Formula	Functional	Remark	n-type SBH [eV]	p-type SBH [eV]
Pt2Ge3(100)/CdZnTe2(100) [zincblende (110)] stack	r2SCAN+rVV10 with HSE06 band edges	this method failed a lab check: a barrier's change between two metals on one substrate	1.04	0.49
AlGaN2(000-1)–In interface	r2SCAN with HSE06 band edges	this method failed its lab check	2.54	1.65
Au(100)/In4Sn3O12(001) stack	r2SCAN+rVV10 with HSE06 band edges	this method failed a lab check: a barrier's change between two metals on one substrate	0.29	2.49
diamond(100)–W2B interface	r2SCAN with HSE06 band edges	this method failed its lab check	4.14	1.15
4H-SiC(0001)–CaAl2 interface	r2SCAN with HSE06 band edges	this method failed its lab check	1.31	1.83
Si(111)–VSi2 interface, with Zn segregation	r2SCAN with HSE06 band edges	this method failed its lab check	0.72	0.40
R-3m PtCoO2(01-12) on R3m RbIO3(11-20)	r2SCAN+rVV10 with HSE06 band edges	this method failed a lab check: a barrier's change between two metals on one substrate	0.65	2.94
C2/m TaSb2(20-1) on Ia-3 Dy2O3(110)	r2SCAN+rVV10 with HSE06 band edges	this method failed a lab check: a barrier's change between two metals on one substrate; 4f levels left out	2.36	3.13